Simulation summary

According to DD-PBE0 on HSE06 geometries, a pair made of a substitutional Sc impurity at the Hf site and a substitutional N impurity at the O site in HfZrO4 (hafnium zirconium oxide) (Pc, #7) (polar orthorhombic phase, Hf and Zr in alternate (001) planes, charge +1, spin 1/2, on the O site with 2 Hf and 1 Zr at a mean 2.11 Å, about C1 symmetry, nucleus: O with 2 Hf at 2.12 to 2.29 Å and 2 Zr at 2.16 to 2.19 Å, 2.52 Å from the atom with the most spin) has an isotropic hyperfine parameter a for ¹⁷O of -5.89 MHz, an electron–nuclear dipolar coupling constant T for ¹⁷O (A∥ = A_iso + 2T) of -2.79 MHz, a ¹⁷O quadrupolar coupling constant C_Q of -1.52 MHz and a spin-up minus spin-down electron count in the atom's Voronoi cell of 0.014 electrons.

According to DD-PBE0 on HSE06 geometries, a pair made of a substitutional N impurity at the O site and a substitutional Ga impurity at the Zr site in monoclinic ZrO2 (charge +3, spin 1/2, on the O site with 3 Zr at a mean 2.09 Å, about C1 symmetry, nucleus: O with 1 N at 1.35 Å and 2 Zr at 2.19 to 2.31 Å, 1.35 Å from the atom with the most spin) has an isotropic hyperfine parameter a for ¹⁷O of -10.8 MHz, an electron–nuclear dipolar coupling constant T for ¹⁷O (A∥ = A_iso + 2T) of -22.1 MHz, a ¹⁷O quadrupolar coupling constant C_Q of -12.7 MHz and a spin-up minus spin-down electron count in the atom's Voronoi cell of 0.119 electrons.

According to r2SCAN on HSE06 geometries, a pair made of a substitutional Mg impurity at the Al site and a substitutional C impurity at the Al site in α-Al2O3 (R-3c, #167) (charge +2, spin 1, about C1 symmetry, nucleus: O with 4 Al at 1.86 to 2.03 Å, 2.5 Å from the atom with the most spin) (remark: in a test radical the isotropic part was over 25% off the all-electron value) has an isotropic hyperfine parameter a for ¹⁷O of -10.8 MHz and an electron–nuclear dipolar coupling constant T for ¹⁷O (A∥ = A_iso + 2T) of -10.8 MHz.

According to DD-PBE0 on HSE06 geometries, a substitutional Mo impurity at the Ti site in rutile TiO2 (charge +1, spin 1/2, about Cs symmetry, nucleus: O with 2 Ti at 1.95 to 2.01 Å and 1 Mo at 1.98 Å, 1.98 Å from the atom with the most spin, mean of 2 alike) (remark: its structure isn't quite that of the measured centre) has an isotropic hyperfine parameter a for ¹⁷O of 2.15 MHz, an electron–nuclear dipolar coupling constant T for ¹⁷O (A∥ = A_iso + 2T) of -6.56 MHz, a ¹⁷O quadrupolar coupling constant C_Q of -1.68 MHz and a spin-up minus spin-down electron count in the atom's Voronoi cell of 0.041 electrons.

At the DD-PBE0 on HSE06 geometries level, C on O's site next to Nb on Hf's site in monoclinic HfO2 (P21/c) (charge +2, spin 1/2, on the O site with 3 Hf at a mean 2.08 Å, about C1 symmetry, nucleus: O with 1 Nb at 1.99 Å and 2 Hf at 2.12 to 2.20 Å, 2.59 Å from the atom with the most spin) shows an isotropic hyperfine parameter a for ¹⁷O of -12.5 MHz, an electron–nuclear dipolar coupling constant T for ¹⁷O (A∥ = A_iso + 2T) of -10.2 MHz, a ¹⁷O quadrupolar coupling constant C_Q of -1.93 MHz and a spin-up minus spin-down electron count in the atom's Voronoi cell of 0.066 electrons.

At the HSE06 level, a pair made of a vacant O site and a substitutional Hf impurity at the Ge site in alpha-quartz GeO2 (P3_121, #152) (charge +1, spin 1/2, about C1 symmetry, nucleus: O with 2 Ge at 1.74 Å, 4.43 Å from the atom with the most spin) (remark: this charge is never the stable one) shows an isotropic hyperfine parameter a for ¹⁷O of -7.71 MHz, an electron–nuclear dipolar coupling constant T for ¹⁷O (A∥ = A_iso + 2T) of -1.02 MHz, a ¹⁷O quadrupolar coupling constant C_Q of -7.60 MHz, an asymmetry of the EFG tensor of 0.56, a spin-up minus spin-down electron count in the atom's Voronoi cell of 0.006 electrons and a site-projected net spin of s character (PAW sphere) of 0.001 electrons.

At the r2SCAN on HSE06 geometries level, a substitutional Cu impurity at the Y site in cubic Y2O3 (charge +2, spin 1, on the Y site with 6 O at a mean 2.28 Å, about C1 symmetry, nucleus: O with 1 Cu at 1.89 Å and 3 Y at 2.35 to 2.77 Å, 3.0 Å from the atom with the most spin) (remark: a lower, rearranged state exists; in a test radical the isotropic part was over 25% off the all-electron value) shows an isotropic hyperfine parameter a for ¹⁷O of -3.99 MHz and an electron–nuclear dipolar coupling constant T for ¹⁷O (A∥ = A_iso + 2T) of -4.92 MHz.

According to r2SCAN on HSE06 geometries, a pair made of a substitutional Na impurity at the Zn site and a substitutional N impurity at the O site in B4 ZnO (charge +2, spin 1, about C1 symmetry, nucleus: O with 4 Zn at 1.93 to 1.98 Å, 3.15 Å from the atom with the most spin) (remark: in a test radical the isotropic part was over 25% off the all-electron value) has an isotropic hyperfine parameter a for ¹⁷O of -4.52 MHz and an electron–nuclear dipolar coupling constant T for ¹⁷O (A∥ = A_iso + 2T) of -1.71 MHz.

According to r2SCAN on HSE06 geometries, Ti on Mg's site next to a vacancy of O in MgO (Fm-3m) (charge -1, spin 3/2, about C4v symmetry, nucleus: O with 6 Mg at 2.09 to 2.13 Å, 4.5 Å from the atom with the most spin, mean of 4 alike) (remark: in a test radical the isotropic part was over 25% off the all-electron value) has an isotropic hyperfine parameter a for ¹⁷O of 2.39 MHz and an electron–nuclear dipolar coupling constant T for ¹⁷O (A∥ = A_iso + 2T) of 0.17 MHz.

At the PBEsol on HSE06 geometries level, a pair made of a substitutional N impurity at the O site and a substitutional N impurity at the O site in hexagonal La2O3 (charge +3, spin 1/2, on the O site with 4 La at a mean 2.39 Å and the O site with 4 La at a mean 2.39 Å, about Ci symmetry, nucleus: O with 6 La at 2.55 to 2.92 Å, 3.29 Å from the atom with the most spin, mean of 4 alike) shows an isotropic hyperfine parameter a for ¹⁷O of -1.16 MHz, an electron–nuclear dipolar coupling constant T for ¹⁷O (A∥ = A_iso + 2T) of -1.63 MHz, a ¹⁷O quadrupolar coupling constant C_Q of -0.84 MHz and a spin-up minus spin-down electron count in the atom's Voronoi cell of 0.012 electrons.

According to HSE06, P on Si's site next to a vacancy of O in HfSiO4 (I41/amd) (charge 0, spin 1/2, about Cs symmetry, nucleus: O with 1 P at 1.64 Å and 2 Hf at 2.14 to 2.24 Å, 4.3 Å from the atom with the most spin, mean of 2 alike) (remark: this charge is never the stable one) has an isotropic hyperfine parameter a for ¹⁷O of -36.2 MHz, an electron–nuclear dipolar coupling constant T for ¹⁷O (A∥ = A_iso + 2T) of -4.67 MHz, a ¹⁷O quadrupolar coupling constant C_Q of -4.77 MHz, an asymmetry of the EFG tensor of 0.66, a spin-up minus spin-down electron count in the atom's Voronoi cell of 0.030 electrons and a site-projected net spin of s character (PAW sphere) of 0.004 electrons.